Computed values

crystal	symmetry	theory	average nearest-neighbor distance around Sn (CN = 8) [Å]
Rh6Cu3Sn2Si	Immm	r²SCAN	2.679